Calculated properties

formula & symmetry & method & magnetization M [μ_B/atom] \\
\hline
Br$_{8}$Cs$_{5}$Na$_{3}$ & #47 & r2SCAN+rVV10 & 0.00 \\
CoHMn & #123 & PBE & 0.14 \\